HSE06@PBE gives a neutral vacant tellurium site (VTe) (site 1 of 4) in ordered W₀.₂₅Mo₀.₇₅Te₂ (space group P6̄m2) (cell size N_atoms = 36) a theoretical widest gap in the density of states around EF of 0.974 eV, a theoretical E_LUMO − E_HOMO of 0.974 eV, a net spin magnetisation per cell of 2 μB and a largest local spin magnetic moment μ_spin of 0.605 μB.
PBEsol+U gives phosphorus replacing tellurium (PTe) (site 4 of 5) in ordered Pb₂ZnSe₀.₅Te₂.₅ (space group Pm) (doped with 10% phosphorus) a theoretical widest gap in the density of states around EF of 0.234 eV and a theoretical E_LUMO − E_HOMO of 0.000 eV.
PBE gives NbAsP(100) (space group C2/m) (8.0-Å-thick slab) an average nearest-neighbor distance of 2.571 Å, a slab thickness between the outermost nuclei of 6.054 Å and a minimum nearest-neighbour distance of 2.454 Å.
WC predicts that zinc blende GaBi(110) (space group F4̄3m) (9.1-Å-thick slab) has a γ_surf of 0.42 J/m².